compound; symmetry; method; result; observed
Ga5PAs4; I-4; LDA; formation energy from the elements -0.3 eV/atom; -
ordered TiSn0.5Ge0.5O4; Cmm2; PBEsol; "crystallographic density D_x 5.421 g cm⁻³; average nearest-neighbor distance 1.932 Å; lattice parameter a 6.480 Å; lattice constant b 6.501 Å; unit-cell edge length c 6.036 Å; Ti-site bond length averaged over the 6 nearest neighbours 1.962 Å"; -
W2NbGeSi5; Cm; MACE-MPA-0 (machine-learned potential); lowest optical-branch frequency at the BZ center (negative for an imaginary mode) 114.4 cm^-1; -
h-scandium nitride; -; PBEsol; θ_D^el 615.6 K; ScN (Fm-3m): Debye temperature = 721 K